DFT results

DFT-r2SCAN run on non-crystalline Ga-Zn oxide of metal composition Ga:Zn = 1:5, Zn atom (bonded to 4 O; 3.26 Å from the defect) at an O vacancy (charge 0; the missing O was bonded to 4 Zn; nearest metals Zn at 1.5 Å, Zn at 1.8 Å, Zn at 1.9 Å, Zn at 2.5 Å and Zn at 3.3 Å) (remark: not checked against measurements; a learned potential made the glass; with the core hole its sign may differ) finished: initial-state contribution to the Zn 1s binding energy shift from the average over Zn atoms in the defect-free film = 0.20 eV, Zn 1s BE shift (initial state only, same atom, defective minus pristine) = 0.04 eV
rev-vdW-DF2//r²SCAN+rVV10 run on (110) CuCl surface, ligand transfer Cl* + Ga(CH3)3 → CH3* + GaCl(CH3)2, which hands CH3 to a top Cu atom (originally bonded to 3 Cl), 1.60 nm² supercell (remark: r2SCAN+rVV10 missed its lab check on barriers; a higher saddle may lie on the way; a lower path may exist; other bonds change too; the whole slab distorted, so it may not be the real surface) finished: activation barrier relative to the adsorbed state = 0.76 eV, ΔETS (relative to the separated reactants) = 0.29 eV, reverse barrier from the adsorbed products = 0.66 eV